When the gas-phase ion-pair formation e⁻ + Re(O)Me → ReMe⁺ + O⁻ + e⁻ is calculated with ωB97M-V//ωB97X-D3(BJ) (remark: not checked against measurements; includes a large, rough spin-orbit shift), the E_th (thermochemical, 0 K) is 12.14 eV.
We ran CCSD(T)//ωB97X-D3(BJ) on the gas-phase dissociative electron attachment e⁻ + HfCl3(NMe2) → HfCl2(NMe2) + Cl⁻ (remark: not checked against measurements) and found that its E_th (thermochemical, 0 K) is 1.75 eV.
We ran B2GP-PLYP-D3(BJ)//ωB97X-D3(BJ) on the gas-phase ion-pair formation e⁻ + RuEt(CO)2 → Ru(CO)2⁻ + C2H5⁺ + e⁻ (remark: not checked against measurements) and found that its E_th (thermochemical, 0 K) is 9.10 eV.
When the reaction SnH₂(AsH₃)(g) + e⁻ → SnH₂(g) + AsH₃⁺(g) + 2e⁻ is calculated with PBE0-D3(BJ)//ωB97X-D3(BJ) (remark: not checked against measurements), the E_th (thermochemical, 0 K) is 10.29 eV.
When H-atom loss on electron ionization of gaseous SiH₂FCl (products: SiHFCl⁺ + H + 2 e⁻) is calculated with PBE0-D3(BJ)//ωB97X-D3(BJ) (remark: not checked against measurements), the E_th (thermochemical, 0 K) is 11.92 eV.
When the gas-phase dissociative electron attachment e⁻ + InH2(OMe) → InH2⁻ + OCH3 is calculated with r2SCAN-D4//ωB97X-D3(BJ) (remark: not checked against measurements), the E_th (thermochemical, 0 K) is 1.81 eV.
We ran B2GP-PLYP-D3(BJ)//ωB97X-D3(BJ) on the gas-phase ion-pair dissociation e⁻ + AsI₂ → AsI⁺ + I⁻ + e⁻ (remark: not checked against measurements) and found that its E_th (thermochemical, 0 K) is 7.43 eV.
When the gas-phase dissociative ionization e⁻ + Nb(SH)3 → Nb(SH)2⁺ + SH + 2 e⁻ is calculated with r2SCAN-D4//ωB97X-D3(BJ) (remark: not checked against measurements; the neutral has a lower form), the E_th (thermochemical, 0 K) is 10.80 eV.
When O⁻ production by DEA to gas-phase HCHO with CH₂ as the neutral fragment is calculated with PBE0-D3(BJ)//ωB97X-D3(BJ) (remark: not checked against measurements), the E_th (thermochemical, 0 K) is 6.12 eV.
We ran B2GP-PLYP-D3(BJ)//ωB97X-D3(BJ) on Br⁻ production by DEA to gas-phase ReO₂Br with ReO₂ as the neutral fragment (remark: not checked against measurements) and found that its E_th (thermochemical, 0 K) is 1.15 eV.
We ran PBE0-D3(BJ)//ωB97X-D3(BJ) on the gas-phase dissociative ionization e⁻ + PH2(SiMe3) → PH2 + SiMe3⁺ + 2 e⁻ (remark: not checked against measurements) and found that its E_th (thermochemical, 0 K) is 9.37 eV.
When the gas-phase ion-pair formation e⁻ + GaMeI → GaI⁺ + CH3⁻ + e⁻ is calculated with ωB97M-V//ωB97X-D3(BJ) (remark: not checked against measurements), the E_th (thermochemical, 0 K) is 9.93 eV.
We ran r2SCAN-D4//ωB97X-D3(BJ) on the gas-phase dissociative ionization e⁻ + GaMe2I → GaMe2⁺ + I + 2 e⁻ (remark: not checked against measurements) and found that its E_th (thermochemical, 0 K) is 9.42 eV.
We ran PBE0-D3(BJ)//ωB97X-D3(BJ) on the gas-phase dissociative electron attachment e⁻ + AlMe2(O2CH) → AlMe2⁻ + O2CH (remark: not checked against measurements) and found that its E_th (thermochemical, 0 K) is 4.97 eV.
We ran PBE0-D3(BJ)//ωB97X-D3(BJ) on the gas-phase dissociative electron attachment e⁻ + ReO3 → ReO2 + O⁻ (remark: not checked against measurements) and found that its E_th (thermochemical, 0 K) is 5.02 eV.
When the gas-phase dissociative electron attachment e⁻ + WCl2Br2 → WClBr2⁻ + Cl is calculated with ωB97M-V//ωB97X-D3(BJ) (remark: not checked against measurements), the E_th (thermochemical, 0 K) is 1.79 eV.
We ran CCSD(T)//ωB97X-D3(BJ) on the ionizing collision of an electron with a free ZrCl₃ molecule producing ZrCl₂ + Cl⁺ + 2e (remark: not checked against measurements) and found that its E_th (thermochemical, 0 K) is 18.18 eV.
When the ionizing collision of an electron with a free SbOBr₃ molecule producing SbBr₃ + O⁺ + 2e is calculated with ωB97M-V//ωB97X-D3(BJ) (remark: not checked against measurements), the E_th (thermochemical, 0 K) is 16.06 eV.
We ran r2SCAN-D4//ωB97X-D3(BJ) on the gas-phase dissociative electron attachment e⁻ + Hf(MeCp)(NMe2)3 → Hf(MeCp)(NMe2)2⁻ + NMe2 (remark: not checked against measurements) and found that its E_th (thermochemical, 0 K) is 3.59 eV.
We ran r2SCAN-D4//ωB97X-D3(BJ) on dissociative electron capture by gaseous WOCl₄(OH₂) to give WCl₄(OH₂)⁻ and atomic oxygen (remark: not checked against measurements) and found that its E_th (thermochemical, 0 K) is 4.32 eV.
We ran B2GP-PLYP-D3(BJ)//ωB97X-D3(BJ) on the gas-phase ion-pair formation e⁻ + AlCl(OSiMe3) → Al(OSiMe3)⁺ + Cl⁻ + e⁻ (remark: not checked against measurements) and found that its E_th (thermochemical, 0 K) is 7.93 eV.
We ran CCSD(T)//ωB97X-D3(BJ) on the gas-phase dissociative electron attachment e⁻ + Mg(OH)(OEt) → Mg(OEt)⁻ + OH (remark: not checked against measurements) and found that its E_th (thermochemical, 0 K) is 3.47 eV.
We ran B2GP-PLYP-D3(BJ)//ωB97X-D3(BJ) on the gas-phase dissociative ionization e⁻ + VCl3(SMe) → VCl2(SMe) + Cl⁺ + 2 e⁻ (remark: not checked against measurements) and found that its E_th (thermochemical, 0 K) is 16.67 eV.
We ran PBE0-D3(BJ)//ωB97X-D3(BJ) on Cl⁻ production by DEA to gas-phase Si(CF₃)Cl₂ with Si(CF₃)Cl as the neutral fragment (remark: not checked against measurements) and found that its E_th (thermochemical, 0 K) is -0.11 eV.
We ran B2GP-PLYP-D3(BJ)//ωB97X-D3(BJ) on neutral loss of NH₃ on electron ionization of gaseous TiCl₄(NH₃) (products: TiCl₄⁺ + NH₃ + 2 e⁻) (remark: not checked against measurements) and found that its E_th (thermochemical, 0 K) is 11.93 eV.
When the reaction SiCl₂(NCO)(g) + e⁻ → SiCl₂(g) + NCO⁻(g) is calculated with ωB97M-V//ωB97X-D3(BJ) (remark: not checked against measurements), the E_th (thermochemical, 0 K) is -0.50 eV.
We ran PBE0-D3(BJ)//ωB97X-D3(BJ) on the gas-phase dissociative electron attachment e⁻ + COCl2 → CCl2⁻ + O (remark: not checked against measurements) and found that its E_th (thermochemical, 0 K) is 5.56 eV.
When Cl-atom loss on electron ionization of gaseous RuCl(NH₂) (products: Ru(NH₂)⁺ + Cl + 2 e⁻) is calculated with ωB97M-V//ωB97X-D3(BJ) (remark: not checked against measurements), the E_th (thermochemical, 0 K) is 11.34 eV.
We ran CCSD(T)//ωB97X-D3(BJ) on dissociative electron capture by gaseous PHCl₂ to give PCl₂⁻ and atomic hydrogen (remark: not checked against measurements) and found that its E_th (thermochemical, 0 K) is 1.43 eV.
We ran B2GP-PLYP-D3(BJ)//ωB97X-D3(BJ) on the gas-phase dissociative ionization e⁻ + SeMe(SiH3) → Se(SiH3) + CH3⁺ + 2 e⁻ (remark: not checked against measurements) and found that its E_th (thermochemical, 0 K) is 12.35 eV.
We ran CCSD(T)//ωB97X-D3(BJ) on F-atom loss on electron ionization of gaseous GeOF₂ (products: GeOF⁺ + F + 2 e⁻) (remark: not checked against measurements) and found that its E_th (thermochemical, 0 K) is 14.80 eV.
We ran B2GP-PLYP-D3(BJ)//ωB97X-D3(BJ) on the gas-phase dissociative ionization e⁻ + CuCl(N2) → Cu(N2) + Cl⁺ + 2 e⁻ (remark: not checked against measurements; a ligand is only loosely held, with no true bond) and found that its E_th (thermochemical, 0 K) is 17.69 eV.